Computed values

gaseous Ir(thd)(CO)2, name: dicarbonyl(2,2,6,6-tetramethyl-3,5-heptanedionato)iridium / binary-encounter-Bethe (BEB) theory on Hartree-Fock orbitals with an ωB97M-V threshold (remark: not checked against measurements; Hartree-Fock's electronic state may differ from DFT's) / peak electron-impact TICS: 38.6 Å² / energy of the electron-impact ionisation cross-section maximum: 82 eV
gaseous LaCl2Br, name: bromodichlorolanthanum / binary-encounter-Bethe (BEB) theory on Hartree-Fock orbitals with an ωB97M-V threshold (remark: not checked against measurements; Hartree-Fock's electronic state may differ from DFT's) / peak electron-impact TICS: 15.0 Å² / energy of the electron-impact ionisation cross-section maximum: 66 eV
gaseous MoCl(CO)2, name: dicarbonylchloromolybdenum / binary-encounter-Bethe (BEB) theory on Hartree-Fock orbitals with an ωB97M-V threshold (remark: not checked against measurements; Hartree-Fock's electronic state may differ from DFT's; a ground state's spin is unsure) / peak electron-impact TICS: 12.7 Å² / energy of the electron-impact ionisation cross-section maximum: 82 eV
gaseous BF(NH2), name: amidofluoroboron / binary-encounter-Bethe (BEB) theory on Hartree-Fock orbitals with an ωB97M-V threshold (remark: not checked against measurements) / peak electron-impact TICS: 5.05 Å² / energy of the electron-impact ionisation cross-section maximum: 89 eV